Computed values

Within hybrid DFT (HSE06), a neutral O interstitial in Ta4CuGa (P4/mcc) (24-atom cell, from the pure elements) (remark: doubtful: it includes the strain energy of another functional's geometry) is found to have a ΔEf of -2.77 eV.
Within SOGGA, a neutral Ag interstitial in SrAg7Zn5 (C2) (26-atom cell, from the pure elements) (remark: doubtful: it includes the strain energy of another functional's geometry) is found to have a ΔEf of 1.23 eV.